Simulation summary

Formula & Case & Theory & Remark & Segregation energy from the film's middle (negative if favorable) [eV per Lu] \\
\hline
M-phase (P21/c) Hf$_{0.5}$Zr$_{0.5}$O$_{2}$ ($\bar{1}$11) film with 6 layers of metal ions and vacuum on both sides & alternating Hf/Zr cation planes, unpassivated, 2 Lu_Hf + 1 V_O per 44 Å² surface cell, dopants in the subsurface (second) cation layer & PBEsol on r2SCAN+rVV10 geometries & the same calculation in r2SCAN+rVV10 missed its lab check; includes a move of the O vacancy to the surface & -0.498 \\